r2SCAN+rVV10 gives SrSb2O4 (C2/m, No. 12) (temperature: 300 K) a median velocity of phonons carrying heat along the worst-conducting direction of 1.5 km/s and a median lifetime of heat-carrying phonons along the direction of lowest thermal conductivity of 23 ps. DFT-r2SCAN predicts that ZnCd5O6 (C2/m, No. 12) has a root-mean-square displacement of Cd along one axis at 0 K of 0.036 Å, a root-mean-square displacement of Zn along one axis at 0 K of 0.045 Å and a root-mean-square displacement of O along one axis at 0 K of 0.062 Å. DFT-r2SCAN gives WBa2O3F4 (Cc, No. 9) (temperature: 300 K) a lattice thermal conductivity κL in the a direction of 1.3 W m-1 K-1, a κph ∥ b of 1.0 W m-1 K-1 and a κL along c of 1.9 W m-1 K-1. HSE06+SOC predicts that CB electrons in BiLa3Te3 (R-3, No. 148) has a maximum power factor per unit relaxation time (PF/τ) at 300 K of 4.8 ×10¹⁰ W/(m K² s), a maximum power factor per unit relaxation time (PF/τ) at 600 K of 13 ×10¹⁰ W/(m K² s) and a maximum power factor per unit relaxation time (PF/τ) at 900 K of 22 ×10¹⁰ W/(m K² s).